## quartz (O2Si) in P3_221, vacancy-P pair (Vac(Si)–P(Si)), charge -3, atom: O with 1 P at 1.46 Å, 1.5 Å from the defect
HSE06 ΔSCF on r2SCAN geometries results
remark: such values missed their lab check; an unsure alignment
core-level O 1s binding-energy shift (relative to the perfect crystal): -3.65 eV

## atomistic model 3 of SiO2 on the (001) surface of silicon, O atom (bonded to 2 Si at 1.61 to 1.64 Å with an angle of 166°; 1.6 Å from the defect's centre; 0.3 Å into the amorphous SiO2 from the interface) at a Si dangling bond (backed by two Si and one O) (charge 0; spin moment 1 μB; 0.8 Å into the Si from the interface) in a stack
r2SCAN ΔSCF on HSE06 geometries results
remark: atoms' shifts narrowly missed their lab check; one small model of the interface; the mean of any spin-split line
core-level O 1s binding-energy shift (relative to the same atom without the defect): -0.03 eV

## HfZrO4 in Pc, interstitial H next to interstitial O, polar orthorhombic phase, Hf and Zr in alternate (001) planes, charge -1, on the O site with 2 Hf at 2.04 to 2.14 Å and 1 Zr at 2.17 Å, atom: O with 1 H at 0.98 Å, 1 Hf at 2.13 Å, 2 Zr at 2.24 to 2.34 Å and 5 O at 2.35 to 2.75 Å, part of the defect
r2SCAN ΔSCF results
remark: such values missed their lab check
core-level O 1s binding-energy shift (relative to the mean over O's sites in the perfect crystal): 0.93 eV
initial-state part of the O 1s shift (relative to the mean over O's sites in the perfect crystal): 0.37 eV
final-state (screening) part of the O 1s shift (relative to the mean over O's sites in the perfect crystal): 0.56 eV

## amorphous In-Ga-Zn oxide (In:Ga:Zn = 5:1:3), O atom (neighbours In at 2.10 Å (which has 5 O), In at 2.11 Å (6 O), In at 2.15 Å (6 O)), defect-free, quenched sample 1
r2SCAN ΔSCF results
remark: not checked against measurements; a learned potential made the glass
core-level O 1s binding-energy shift (relative to its element's mean in the defect-free film): -0.60 eV

## La-doped HfO2/SiO2/Si(001), O atom (bonded to 2 Hf at 1.91 to 1.97 Å with an angle of 144°; 2.3 Å into the amorphous HfO2 from the SiO2/HfO2 interface nearest the channel's upper face) in a stack
r2SCAN ΔSCF on HSE06 geometries results
remark: atoms' shifts narrowly missed their lab check; one small model of the interface; includes this model's interface dipole
core-level O 1s binding-energy shift (relative to the mean line inside the amorphous SiO2 on the channel's upper face): -2.78 eV

## amorphous In-Ga-O with In:Ga = 1:2, O atom (neighbours Ga at 1.85 Å (which has 5 O), Ga at 1.93 Å (4 O), In at 2.09 Å (6 O); 3.81 Å from the defect) at interstitial H (charge -1; as H on metal; nearest metals In at 1.8 Å, Ga at 1.9 Å, Ga at 3.2 Å, In at 3.3 Å and Ga at 3.7 Å)
LAK ΔSCF on r2SCAN geometries results
remark: not checked against measurements; a learned potential made the glass; usually not the lowest form at this charge; without the cell's charged background, about 0.2 eV higher per unit of positive charge
core-level O 1s binding-energy shift (relative to its element's mean in the defect-free film): -0.55 eV

## Mo(110)/a-SiO2/Mo(110) (+1.8 O/nm²), O atom (bonded to 2 Si at 1.62 to 1.66 Å with an angle of 123°; 3.6 Å into the amorphous SiO2 from the electrode's outer plane) in a stack
PBEsol ΔSCF on r2SCAN geometries results
remark: atoms' shifts narrowly missed their lab check; one small model of the interface; the stack has a lower, rebuilt form; the shift's zero is unsure by a few tenths of an eV
core-level O 1s binding-energy shift (relative to the mean line 3 to 5.5 Å from the metal in the amorphous SiO2): -0.44 eV
initial-state part of the O 1s shift (relative to the mean line 3 to 5.5 Å from the metal in the amorphous SiO2): 0.11 eV
final-state (screening) part of the O 1s shift (relative to the mean line 3 to 5.5 Å from the metal in the amorphous SiO2): -0.55 eV

## fluorinated (-111) facet of m-HfO2 (θ_F = 18.3 nm⁻²), O atom (bonded to Mo) of intact adsorbed MoO2Cl2, coverage 0.76 per nm²
r2SCAN ΔSCF on r2SCAN+rVV10 geometries results
remark: not checked against measurements; the surface is metastable, as it has a lower form; a bond of the surface opens
core-level O 1s binding-energy shift (relative to O bonded to Mo in gaseous MoO2Cl2): 0.17 eV
initial-state part of the O 1s shift (relative to O bonded to Mo in gaseous MoO2Cl2): 1.38 eV
final-state (screening) part of the O 1s shift (relative to O bonded to Mo in gaseous MoO2Cl2): -1.21 eV

## TiN(001)/amorphous Al2O3/TiN(001) with an excess of 5.2 O atoms nm⁻², O atom (bonded to 2 Al at 1.83 to 1.89 Å and 1 La at 2.39 Å; bonded to the added La; 4.2 Å into the amorphous Al2O3 from the electrode's outer plane) at La on Al's site (3.6 Å into the amorphous Al2O3 from the electrode's outer plane) in a stack
LAK ΔSCF on r2SCAN geometries results
remark: atoms' shifts narrowly missed their lab check; one small model of the interface; the stack has a lower, rebuilt form; includes a wider rearrangement of the stack; atoms move off their sites
core-level O 1s binding-energy shift (relative to the same atom without the defect): -0.22 eV

## amorphous mixed oxide of indium, gallium and zinc in the atomic proportions 2:2:1, O atom (of a hydroxyl; neighbours Ga at 1.82 Å (which has 4 O), In at 2.13 Å (6 O); H at 1.010 Å; 1.01 Å from the defect) at interstitial H (charge +1; as a hydroxyl; nearest metals Ga at 2.3 Å, Ga at 2.3 Å, Zn at 2.4 Å, Zn at 2.5 Å and In at 2.6 Å)
LAK ΔSCF on r2SCAN geometries results
remark: a learned potential made the glass; includes a lasting rearrangement of the glass; without the cell's charged background, about 0.2 eV higher per unit of positive charge
core-level O 1s binding-energy shift (relative to its element's mean in the defect-free film): 1.11 eV

## monoclinic HfO2(010) sandwiched between Mo(110) electrodes with 5.6 additional O atoms/nm², O atom (bonded to 3 Hf at 2.03 to 2.15 Å; 3.9 Å into the monoclinic HfO2(010) from the electrode's outer plane) in a stack
r2SCAN ΔSCF results
remark: atoms' shifts narrowly missed their lab check; one small model of the interface; the shift's zero is unsure by a few tenths of an eV
core-level O 1s binding-energy shift (relative to the mean line 3 to 5.5 Å from the metal in the monoclinic HfO2(010)): -0.40 eV

## amorphous mixed oxide of indium, gallium and zinc in the atomic proportions 3:1:2, O atom (neighbours Ga at 2.02 Å (which has 6 O), In at 2.17 Å (6 O), In at 2.19 Å (6 O), In at 2.22 Å (6 O)), defect-free, quenched sample 3
HSE06 ΔSCF on r2SCAN geometries results
remark: not checked against measurements; a learned potential made the glass
core-level O 1s binding-energy shift (relative to its element's mean in the defect-free film): -0.42 eV